{"formula": "Cd11Ba", "sg": "I41/amd, no. 141", "case": "(101) face", "xc": "r²SCAN", "vacuum work function [eV]": 3.6}
{"formula": "ZnPt7Sr2P3", "sg": "I-4m2, no. 119", "case": "(114) face", "xc": "r²SCAN", "vacuum work function [eV]": 4.2}